{"formula": "β-Si3N4", "case": "P–O defect pair (P_{Si}–O_{i}), lowest-energy configuration for each charge state", "xc": "HSE06", "remark": "the pair may not be bound; not checked against measurements", "transition level ε(+/0) measured from the VBM [eV]": 1.35, "pressure dependence of the (+1/0) level above EV, d(ET − EV)/dP [meV/GPa]": -9, "pressure coefficient of the (+1/0) transition level relative to the conduction band, as depth below the CBM [meV/GPa]": 23}
{"formula": "anatase (TiO2)", "case": "Co interstitial (Co_{i})", "xc": "r2SCAN with HSE06 band edges", "remark": "a lower state may be missing; less sure for a partly filled d or f shell; the host's gap is unsure", "transition level ε(4+/3+) measured from the VBM [eV]": 1.11, "transition level ε(4+/3+) measured down from the CBM [eV]": 2.52, "transition level ε(3+/2+) measured from the VBM [eV]": 2.11, "transition level ε(3+/2+) measured down from the CBM [eV]": 1.52, "transition level ε(2+/+) measured from the VBM [eV]": 3.02, "transition level ε(2+/+) measured down from the CBM [eV]": 0.61}
{"formula": "zinc-blende Si0.5Ge0.5", "sg": "F-43m, No. 216", "case": "Y substitutional on Si (YSi), chemically ordered alloy, total spin moment of 1 μ_B in the 0 charge state and 0 μ_B in the -1 charge state", "xc": "HISS", "remark": "this method missed its lab check", "transition level ε(0/-) measured from the VBM [eV]": 0.59, "transition level ε(0/-) measured down from the CBM [eV]": 0.76}
{"formula": "tetragonal TiBaO3", "sg": "P4mm, No. 99", "case": "La substitutional on Ti (LaTi)", "xc": "r2SCAN with HSE06 band edges + a polaron self-interaction correction", "remark": "the perfect host is probably unstable at 0 K; less sure for a partly filled d or f shell; the host's gap is unsure; this method missed its lab check", "transition level ε(0/-) measured from the VBM [eV]": 0.41, "transition level ε(0/-) measured down from the CBM [eV]": 2.90}
{"formula": "corundum (Al2O3)", "case": "Sb substitutional on Al (SbAl), net magnetization 0 μB (q = 0), 1 μB (q = -1)", "xc": "r2SCAN", "remark": "this method missed its lab check", "transition level ε(0/-) measured from the VBM [eV]": 6.03, "transition level ε(0/-) measured down from the CBM [eV]": 1.12}
{"formula": "B4 ZnO", "case": "N substitutional on O (NO), net magnetization 2 μB (q = +1), 1 μB (q = 0)", "xc": "HSE06", "remark": "one charge is never the lowest (negative U)", "transition level ε(+/0) measured from the VBM [eV]": 0.36, "transition level ε(+/0) measured down from the CBM [eV]": 2.19}
{"formula": "ferroelectric orthorhombic ZrO2", "case": "Ir substitutional on Zr (IrZr)", "xc": "G₀W₀@r2SCAN + r2SCAN relaxation energies", "remark": "spin-orbit coupling matters here, and is left out; less sure for a partly filled d or f shell; the host's gap may be too narrow; not converged with the cell's size; not checked against measurements", "transition level ε(0/-) measured from the VBM [eV]": 2.64, "transition level ε(-/3-) measured from the VBM [eV]": 4.01}
{"formula": "an extra Cu atom in amorphous GeS2", "case": "mean over cells' lowest sites", "xc": "HSE06 on r2SCAN geometries", "remark": "not checked against measurements; a learned potential made the glass; the guest binds to a flaw of the glass in some cells; a charge between them is left out, as it didn't stay on the guest", "transition level ε(+/-) measured from the VBM [eV]": 0.96}